First-principles data

According to LAK, Nb<sub>2</sub>TaMo (space group Pmmm) (in the Nb<sub>2</sub>WMo lattice) has a calculated electronic band gap of 0.00 eV.

At the HSE level, Cu<sub>3</sub>Al<sub>2</sub>GaS<sub>6</sub> (space group C2/m) shows a calculated electronic band gap of 2.13 eV.